Calculated properties

| Formula | System | Method | Remark | ¹⁷O quadrupole coupling constant (C_Q) [MHz] | Electric field gradient asymmetry parameter |
|---|---|---|---|---|---|
| indium zinc oxide (amorphous, 1 In per 3 Zn) | O atom (bonded to 4 Zn; 2.34 Å from the defect) at an O vacancy holding two H (charge +2; as one H on metal and a hydroxyl; the missing O was bonded to 1 In and 3 Zn; nearest metals In at 1.9 Å, Zn at 2.2 Å, Zn at 2.2 Å, Zn at 2.3 Å and In at 3.3 Å) | r2SCAN | such values missed their lab check; a learned potential made the glass | -2.05 | 0.69 |
| amorphous oxide with a metal composition of In:Ga:Zn = 2:1:3 | O atom (bonded to 2 In and 1 Zn; 2.81 Å from the defect) at an O vacancy (charge 0; the missing O was bonded to 3 In and 1 Zn; nearest metals In at 1.7 Å, Zn at 1.9 Å, In at 2.5 Å, In at 2.6 Å and In at 3.2 Å) | r2SCAN | such values missed their lab check; a learned potential made the glass; includes a lasting rearrangement of the glass | 5.57 | 0.51 |